Computed values

Task: estimate the r2SCAN on HSE06 geometries result for rhenium substituting for silicon (ReSi) in 4H-silicon carbide in P63mc, hexagonal (4H polytype, charge +2, spin 1/2, on the quasi-cubic site of Si, about C1 symmetry, nucleus: Si with 4 C at 1.86 to 1.92 Å, 3.11 Å from the atom with the most spin, mean of 3 alike) (remark: the isotropic part lacks core polarization).
Answer: isotropic ²⁹Si hyperfine coupling a -54.7 MHz and axial ²⁹Si hyperfine coupling b (A∥ = a + 2b) -4.48 MHz